DFT results

crystal	system	method	remark	result
WCl5 adsorbed on Si(100)-(2×1), with one F on each dimer atom	coverage 0.85 per nm², intact	r2SCAN+rVV10	not checked against measurements	ΔE_ads (negative means binding) -0.68 eV
BH3 adsorbed on Cl-precovered Mo(110) with 5.3 Cl atoms per nm²	lateral cell area: 1.12 nm²	r2SCAN+rVV10//rev-vdW-DF2	the same calculation in rev-vdW-DF2 missed its lab check on clean surfaces	binding energy to the surface (negative if bound) -2.58 eV; shift in adsorption energy vs. the clean surface (positive if weaker) 0.60 eV
HNMe2 adsorbed on α-cristobalite SiO2(101) with 2.4 OSiMe3 and 2.4 OH per nm²	associative (non-dissociative) adsorption at 0.61 nm⁻²	r2SCAN+rVV10	not checked against measurements; distant slab atoms move, so it may depend on the cell's size; one of several forms of this termination	ΔE_ads (negative means binding) -0.69 eV
SiH2I2 adsorbed on a free monolayer of MoS2	coverage 0.72 per nm², intact	rev-vdW-DF2//r2SCAN+rVV10	not checked against measurements	ΔE_ads (negative means binding) -0.43 eV
EtSH adsorbed on amorphous Al2O3 with 7.2 OH per nm²	coverage 0.90 per nm², intact	HSE06-D3//r2SCAN+rVV10	not checked against measurements; one small patch, and a learned potential made the glass; the surface is metastable, as it has a lower form	ΔE_ads (negative means binding) -0.89 eV
CH3CHNCH3 on Al-terminated RuAl(100)	-	optB88-vdW//rev-vdW-DF2	the same calculation in rev-vdW-DF2 missed its lab check	binding energy to the surface (negative if bound) -1.54 eV; ΔEf (vs. CH4(g), NH3(g), H2(g)) 1.87 eV
trifluoroacetylacetone (enol) adsorbed on Ru(0001), with a full layer of H in fcc hollows	associative (non-dissociative) adsorption at 0.99 nm⁻²	rev-vdW-DF2	not checked against measurements	ΔE_ads (negative means binding) -0.54 eV
WF6/a-Si2N2O (surface groups per nm²: 1.7 NH2, 3.4 OH, 3.4 NH)	associative (non-dissociative) adsorption at 0.85 nm⁻²	r2SCAN+rVV10	not checked against measurements; one small patch, and a learned potential made the glass; the surface is metastable, as it has a lower form; a bond of the surface opens	ΔE_ads (negative means binding) -1.31 eV